Task: estimate the r2SCAN+rVV10 result for rearranged, initially bare β-Si$_{3}$N$_{4}$(0001) with 2.0 N/nm² each replaced by 3 Br (in-plane supercell area: 1.50 nm2) (remark: a rebuilt layer, which a real surface needn't reach; from a provisional projection).
Answer: mean ICOHP per Br-Si bond, added Br with 1 Si neighbors -7.11 eV and average covalent bond order ICOBI between Br and Si for newly added Br bonded to 1 Si 0.92